Computed values

A Si dangling bond (backed by three Si, a model of the Pb1 centre) near the interface of SiO2/Si(001) (Si side of interface 2, d = 0.7 Å) was studied in HISS (remark: one site in one model; the same calculation in HSE06 failed its lab check), where its transition level above valence band of Si (0/-1) equals 1.29 eV.
interstitial H near the interface of HfO2/SiO2 on Si(001) (0.2 Å into the Si from interface 1, the upper (001) face of Si against SiO2, bonded to 2 Si at charge +1, bonded to 1 Si at charge -1) was studied in HSE06 hybrid DFT (remark: one site in one model; this method missed its lab check), where its transition level above valence band of Si (+1/0) equals 0.71 eV, its transition level below conduction band of Si (+1/0) equals 0.41 eV, its transition level above valence band of amorphous SiO2 (+1/0) equals 4.67 eV, its transition level below conduction band of amorphous SiO2 (+1/0) equals 2.81 eV, its transition level above valence band of amorphous HfO2 (+1/0) equals 3.91 eV and its transition level below conduction band of amorphous HfO2 (+1/0) equals 1.65 eV.